Task: estimate the rev-vdW-DF2 result for As substituting for Se (site 3 of 3) in NbWSe3Te (space group P3m1) (under -1% of biaxial strain in the (0001) plane, 1 in 12) (remark: doubtful).
Answer: density of electronic states g(E) within roughly 0.4 eV on either side of the Fermi level 0.573 states/eV per atom

Task: estimate the PW91 result for A15 V3Si (space group Pm-3n) (remark: doubtful).
Answer: density of electronic states g(E) within roughly 0.4 eV on either side of the Fermi level 1.182 states/eV per atom